Computed values

With PBEsol on r2SCAN+rVV10 geometries, we obtain for a self-standing TiO2(210) film of 4 cationic layers derived from the bulk brookite structure (indexed on a 9.2 × 5.4 × 5.1 Å cell, with 4 H2O taken up on each face per 73 Å² cell) (remark: not checked against measurements; these methods wrongly put other TiO2 phases below rutile) an energy with respect to bulk rutile (P42/mnm) and gas-phase H2O at 0 K of -96.0 meV per cation and a bulk energy difference ΔE (parent crystal minus P42/mnm rutile) of -41.9 meV per cation.